Simulation summary

Compound, Space group, System, Theory, Result, expt.
wurtzite ZnTe, P63mc, "(11-20) surface, 8.5 Å film", HSE06@PBE, ionization energy 5.80 eV, "ZnTe (cubic): ionisation energy 5.76 eV (298 K, photoelectric threshold)"
Bi2Se3, -, "chlorine on the selenium site (6-fold site) in a sheet, with 4.76% chlorine and +1% equibiaxial strain in the sheet plane", GGA-PBEsol, work function 4.45 eV, -
MgGa2O4, I41/amd, "lithium on the magnesium site, 1 of 4 replaced", GGA-PBE, substitution energy 3.56 eV, -
zinc-blende CdO, -, "neutral cadmium vacancy, 32-atom simulation cell, O-rich chemical potentials", GGA-PBE, defect formation energy 2.85 eV, -